First-principles data

* ThBeO3 (#4): r2SCAN+rVV10 magnetization M 0.00 μB per atom
* Cu3S2 (#194): r²SCAN magnetization M 0.00 μB per atom
* Tl3Au4 (#166): r²SCAN magnetization M 0.00 μB per atom
* BeZnSi4O10 (#3): r²SCAN magnetization M 0.00 μB per atom
* antifluorite potassium selenide: r²SCAN magnetization M 0.00 μB per atom
* Zn2PbS3 (#31): r2SCAN+rVV10 magnetization M 0.00 μB per atom
* VK2O2F3 (#62): r2SCAN+rVV10 magnetization M 0.00 μB per atom
* Mg2Lu3Ge3 (#193): r²SCAN magnetization M 0.11 μB per atom
* MgCaSbBr (#164): HSE06+D3 magnetization M 0.00 μB per atom
* Mg(BF4)F (Cmc21): r2SCAN+rVV10 magnetization M 0.00 μB per atom
* MgTi2O10As2 (#14): r²SCAN magnetization M 0.00 μB per atom
* NaSr2IO6 (R-3): r2SCAN+rVV10 magnetization M 0.00 μB per atom
* Rb4Sr2Sb2O (I4/mmm): r2SCAN+rVV10 magnetization M 0.00 μB per atom
* TaCa2Na3O6 (#70): r²SCAN magnetization M 0.00 μB per atom
* La2C2I (#152): GGA-PBEsol magnetization M 0.00 μB per atom
* Ir2LaSi2 (#139): GGA-PBEsol magnetization M 0.00 μB per atom
* LaFrO2 (#166): HSE magnetization M 0.00 μB per atom
* calcite CaCO3 (R-3c): HSE magnetization M 0.00 μB per atom
* AuIrTh (#139): r²SCAN magnetization M 0.00 μB per atom
* CuKTe (#194): r²SCAN magnetization M 0.00 μB per atom
* RaLiF3 (#221): r²SCAN magnetization M 0.00 μB per atom
* Ga2ZnCu (#123): r²SCAN magnetization M 0.00 μB per atom
* Cu2Sc (#139): r2SCAN+rVV10 magnetization M 0.00 μB per atom
* BeBiO2F (#99): r²SCAN magnetization M 0.00 μB per atom
* BaSrGe2O6 (C2/c): r²SCAN magnetization M 0.00 μB per atom
* NiTeO4 (#65): r2SCAN+rVV10 magnetization M 0.00 μB per atom
* PdPbF6 (#148): r²SCAN magnetization M 0.00 μB per atom
* RbNbWO6 (Cc): r²SCAN magnetization M 0.00 μB per atom
* TaIBr3 (#71): r2SCAN+D4 magnetization M 0.00 μB per atom
* TcAs (#190): r²SCAN magnetization M 0.00 μB per atom
* CuYSi (#194): GGA-PBEsol magnetization M 0.00 μB per atom
* SrZr(BO3)2 (R-3): r²SCAN magnetization M 0.00 μB per atom